| Formula | Case | Functional | Remark | Infrared intensity (per cell, field normal to the surface) [km/mol] |
|---|---|---|---|---|
| pristine Ru(0001) | band of the C-O stretch of CO bonded to Ni and Ru (2 modes per cell) at the reacting site after the step Ni(CO)4 → Ni(CO)3* + CO*, cell covering 1.0 square nanometres | r²SCAN+rVV10 | not checked against measurements; the product may have lower forms | 130 |
| hydroxylated (101) face of α-cristobalite SiO₂ with 4.9 OH nm⁻² present as single silanols | band of the O-H stretch of weakly hydrogen-bonded OH bonded to Si (one mode per cell) at the reacting site after the step Zn-O-H* + Hf(NMe2)4 → Zn-O-Hf(NMe2)3* + HNMe2 (earlier: ZnMe2 binds at O-H and loses Me as CH4, then H2O replaces the grafted group's Me with OH, releasing CH4), cell covering 1.6 square nanometres | DFT (PBEsol) | not checked against measurements; the product may have lower forms | 19 |
| β-Si3N4(0001) with 6.0 NH2 and 6.0 NH per nm² | band of the scissor of NH2 bonded to Hf and Si (one mode per cell) at the reacting site after the step N-Hf(NH2)(NEtMe)2* + NH3 → N-Hf(NH2)2(NEtMe)* + HNEtMe (earlier: Hf(NEtMe)4 binds at N-H and loses NEtMe as HNEtMe, then NH3 replaces the grafted group's NEtMe with NH2, releasing HNEtMe), 1.5 nm² cell | DFT (PBEsol) | not checked against measurements; the product may have lower forms | 4.2 |
| H-terminated Ge(111) (one H per surface Ge atom) | band of the torsion of CH3 bonded to N (mixed with the skeletal bend at Hf bonded to Ge and three N; Hf-N stretch of N bonded to two C and Hf; 5 modes per cell) at the reacting site after the step Ge-H* + Hf(NMe2)4 → Ge-Hf(NMe2)3* + HNMe2, cell covering 1.2 square nanometres | DFT (PBEsol) | not checked against measurements; the product may have lower forms | 9.3 |